Simulation summary

According to r2SCAN, TiCr3Ga2C2 [P3m1, #156] has a nearest-neighbour bond length d(Cr–C) of 1.99 angstrom, a nearest-neighbour bond length d(Ti–C) of 2.11 angstrom and a nearest-neighbour bond length d(Cr–Ga) of 2.69 angstrom.

According to r2SCAN, Y3CBi [P4/mbm, #127] has a reflectivity at 450 nm of 32 %, a reflectivity at 550 nm of 32 %, a reflectivity at 633 nm of 39 % and a reflectivity at 650 nm of 42 %.

According to r2SCAN, Ca2Mg4Zn [R-3m, #166] has a principal EFG component V_zz at the Ca site of 0.76 ×10²¹ V/m², a η of the EFG at Ca of 0.00, a Ca quadrupolar coupling magnitude of 0.752 MHz, a highest NQR transition frequency for Ca of 0.161 MHz, a principal EFG component V_zz at the Zn site of -0.28 ×10²¹ V/m² and a η of the EFG at Zn of 0.00.

At the r2SCAN+rVV10 level, La8GeP5 [I-4] shows an elastic constant C11 of 127 GPa, an elastic constant C12 of 34.8 GPa, an elastic constant C13 of 41.3 GPa, an elastic constant C33 of 130 GPa, an elastic constant C44 of 30.0 GPa and an elastic constant C66 of 28.4 GPa.

At the r2SCAN level, W2Rh9Cu [P4/mmm, #123] shows a hyperbolic spectral bandwidth Δ(ħω) of 0.00 eV and a mean imaginary dielectric constant ε₂ due to interband transitions at wavelengths of 800 to 2500 nm of 66.

At the r2SCAN shifted to the HSE06 gap level, CaMg14ZnO16 [Pmmm, #47] shows a static index of refraction (electronic only) of 1.72, a clamped-ion dielectric permittivity ε(∞) of 2.97, a refractive index at a wavelength of 589 nm of 1.74, a birefringence Δn at long wavelengths of 0.008, a birefringence (λ = 589 nm) of 0.009 and a V_d of 61.

According to r2SCAN, FeNi15Al4 [P4/mmm, #123] has a ΔH_f of -0.36 eV per atom.

According to r2SCAN, hafnium(IV) oxide [C2/m, #12] has a conduction-band effective mass along b of 1.4 m0, an electron effective mass at 6° from the normal to the bc plane of 2.3 m0 and an electron effective mass at 6° from the c axis of 6.1 m0.